Calculations on Al₄NiPtRh₂ [R-3m] with HSE06 hybrid DFT yield a calculated band gap of 0.00 eV.
With HSE06 hybrid DFT, we obtain for Ta₃WZr₂ [R-3m] a lowest optical phonon at the zone centre (negative if imaginary) of 89.06 cm⁻¹.
With r2SCAN meta-GGA, we obtain for InZrSi₂ [P4/mmm] (in the unit cell of ZrInAl₂) a mean distance to the nearest neighbour of 2.967 Å and a mean distance from the Si site to its 12 nearest neighbours of 2.982 Å.
With r2SCAN meta-GGA, we obtain for InZnTi₄N₂ [P-6m2] (-2% [1-100] uniaxial strain) a lowest optical phonon at the zone centre (negative if imaginary) of 78.34 cm⁻¹.